Calculated properties

Formula	Symmetry	Case	Method	Result	lab value
BaCsF3	R3c	-	DFT-HSE06	computed energy gap 7.71 eV	-
Ca5Y3S8	R-3m	-	DFT-r2SCAN	formation energy -2.37 eV atom⁻¹	-
V	Im-3m	-	DFT-r2SCAN	modulus of rigidity (G) 30 GPa; Young's modulus (Y) 86 GPa	shear modulus = 46.7 GPa (A2), Young's modulus = 127.6 GPa (A2)
ZrCu4Se4	P-43m	-	DFT-r2SCAN	net magnetization 0.00 μB/atom	-
La3SbN2	Pmmn	-	GW (G0W0 from HSE06)	computed energy gap 0.32 eV	-
K3TeCl	P2_1/m	-	r2SCAN+rVV10	formation energy -1.58 eV atom⁻¹	-
Ti2Nb3B6	Cmmm	species: O2	DFT-r2SCAN	energy release (−ΔE) on reactive uptake of O2 10.37 eV per molecule; gravimetric O2 uptake in the first step 2.0 %	-
SnMnSr2O6	Fm-3m	-	derived from the RPA on the spins' coupling (on r2SCAN+U's orbitals)	energy gain of the best antiparallel spin arrangement over parallel alignment in the random phase approximation 13 meV per magnetic atom	-